According to HSE06 on r2SCAN+rVV10 geometries, a freestanding (001)-oriented tetragonal HfO2 (P42/nmc) thin film with a thickness of 4 cation layers (indexed with a = 3.6 Å, b = 3.6 Å, c = 5.2 Å, slab cell relaxed in plane, per-area values normalized to the as-cut area, no adsorbates) (remark: not checked against measurements; the film left that phase as it relaxed, and what it became depends on the search; the k-mesh can miss a band edge) has a two-surface average ionization energy (IE) of 9.34 eV, an electron affinity χ (two-surface average) of 3.38 eV and a computed energy gap (counting any surface states) of 5.96 eV.

According to one-shot HSE06 on r2SCAN+rVV10 orbitals and geometries, a freestanding ZrO2 membrane with (211) faces and 5 cation layers, derived from the antipolar orthorhombic Pbca polymorph (clean surfaces, biaxial strain ε = -1.5%, indices of the 10.1 × 5.3 × 5.1 Å bulk cell) (remark: this method missed its lab check; the k-mesh can miss a band edge) has a mean bulk-based ionization potential (IP) of the top and bottom surfaces of 8.30 eV.

According to r2SCAN+rVV10, a substrate-free Hf0.5Zr0.5O2 film with a thickness of 12 cation layers, cut parallel to the (101) plane of the polar Pca21 crystal (polar direction c, Hf/Zr/Hf/Zr plane sequence, per 37 Å² cell the positive face gains 1 F⁻ and the negative face has as many O replaced with F) (remark: the same calculation in HSE06 missed its lab check; the k-mesh can miss a band edge) has a bulk-based ionization potential (IP) of the positive polar face of 7.01 eV and an ionization energy (IE) from the bulk VBM at the face with negative polarization charge of 7.31 eV.